DFT results

B2GP-PLYP-D3(BJ)//ωB97X-D3(BJ) predicts that gaseous VI2⁺ (triplet, cation of: vanadium diiodide) (remark: spin-contaminated) has a ΔE_el(triplet → quintet) of 0.35 eV.